Simulation summary

Task: estimate the PBEsol result for orthorhombic Ru2CoAl3 intermetallic (Cmmm).
Answer: formation energy -0.63 eV atom⁻¹

Q: What does HSE06 give for orthorhombic Ba2PdCu intermetallic (Amm2) (remark: doubtful: it includes the strain energy of another functional's geometry)?
A: The formation energy is -0.34 eV atom⁻¹.

Task: estimate the PBEsol result for tetragonal Ta2CoRu5 intermetallic (I4/mmm).
Answer: formation energy -0.18 eV atom⁻¹

Q: What does PBEsol give for rhombohedral yttrium lutetium tungsten oxide (Y3Lu3WO12) (R3)?
A: The formation energy is -3.40 eV atom⁻¹.

Q: What does PET-OMat-S (machine-learned potential) give for tetragonal titanium nickel silicide (Ti2NiSi2) (P4/mbm)?
A: The formation energy is -0.76 eV atom⁻¹.

Task: estimate the HSE06 result for rhombohedral ZrCoGe2Si2 (R3m).
Answer: formation energy -0.31 eV atom⁻¹

Task: estimate the SevenNet-0 (machine-learned potential) result for rhombohedral Pb3Sn2S3Se2 (R3m).
Answer: formation energy -0.50 eV atom⁻¹

Task: estimate the SCAN+rVV10 result for triclinic ZnIn2S2TeSe (P1).
Answer: formation energy -0.66 eV atom⁻¹

Task: estimate the PBEsol result for rhombohedral ordered Cd0.2Mg0.8S0.4Se0.6 (R3m).
Answer: formation energy -1.14 eV atom⁻¹

Task: estimate the r2SCAN result for tetragonal LaBiCu2O2Te2 (P4mm).
Answer: formation energy -1.33 eV atom⁻¹

Task: estimate the BEEF-vdW result for hexagonal tungsten molybdenum nitride (W5MoN6) (P-6m2).
Answer: formation energy -0.04 eV atom⁻¹

Q: What does RPA@r2SCAN give for tetragonal Na2MgSiSe4 (I-42m)?
A: The formation energy is -1.15 eV atom⁻¹.

Q: What does PBEsol give for SrCaMn4P4 (Cmmm)?
A: The formation energy is -0.83 eV atom⁻¹.

Q: What does LDA give for cubic lithium zirconium ruthenium phosphide (LiZrRuP) (F-43m)?
A: The formation energy is -0.71 eV atom⁻¹.

Task: estimate the MS1 result for RhIn2 (P4/mmm).
Answer: formation energy -0.37 eV atom⁻¹

Q: What does LDA give for beta-selenium dioxide (remark: doubtful: it includes the strain energy of another functional's geometry)?
A: The formation energy is -0.93 eV atom⁻¹.
When SeO2 (P42/mbc) is measured, the formation enthalpy is -225.4 kJ/mol, or -0.7787 eV/atom (298 K).